First-principles data

We ran PBE+U on V2Na2B2O7 (No. 163) and found that its mean atomic volume is 14 Å³/atom.